Calculated properties

At the PBEsol level, a (111) slab of Sc₃Sn [No. 221] (7.7 Å film) shows a mean distance to the nearest neighbour of 3.124 Å, a distance between the film's outermost nuclei of 5.178 Å and a shortest distance between two atoms of 3.122 Å.
At the SevenNet-l3i5+D3(BJ) (machine-learned potential) level, a (010) slab of CsTlF₂ [No. 12] (8.3 Å film) shows a surface energy of 0.18 J/m².
According to LDA, a Ta-on-Sn substitution in δ-AuSn (1 in 16) has a density of states within about 0.4 eV of the Fermi level of 0.435 states/eV per atom.
At the SevenNet-0 (machine-learned potential) level, CoNi3Cu6 [C2] shows a volume of 11.3 Å³ per atom.